First-principles data

formula; case; method; distance from B to Si (the 4 nearest Si) [Å]; stretching force constant between B and Si (the 4 nearest Si) [eV/Å²]
4H-CSi; substitutional B impurity at the C site, 4H polytype, quasi-cubic (k) C site, charge -1; HSE; 1.90; 14.2